Computed values

According to r²SCAN, one extra Cd atom in TiSi2 [Cmcm] (having replaced one Si by kick-out, that Si pushed off its site) has a local magnetic moment on Cd of 0 μ_B, a relaxation volume of 28.3 Å³, a shortest Cd-Si interatomic distance of 2.50 angstrom and a shortest Cd-Ti interatomic distance of 2.75 angstrom.